{"formula": "monoclinic Na₄MgH₆", "sg": "#9", "xc": "r2SCAN + SOC", "VB spin splitting [meV]": 0.00, "SOC-induced conduction-band spin splitting [meV]": 0.00}
{"formula": "orthorhombic CaYAuTe₂Se", "sg": "#63", "xc": "r2SCAN+rVV10", "number of 4d electrons per yttrium atom in filled states": 1.9, "number of 5d electrons per gold atom in filled states": 9.7, "occupied Au 5d band centre relative to the VBM [eV]": -4.36, "number of 5s electrons per tellurium atom in filled states": 1.8, "occupied Te 5s band centre relative to the VBM [eV]": -11.24, "number of 5p electrons per tellurium atom in filled states": 4.8}